DFT results

Q: What does PBEsol on HSE06 geometries give for a niobium-on-hafnium substitution complexed with a vacancy on the oxygen sublattice in baddeleyite-type hafnium(IV) oxide (charge 0, spin 1/2, on the O site with 4 Hf at a mean 2.20 Å, about C1 symmetry, nucleus: Nb with 6 O at 2.04 to 2.24 Å, part of the defect and with the most spin) (remark: not checked against measurements)?
A: The ⁹³Nb quadrupolar coupling constant (CQ) is -77.3 MHz.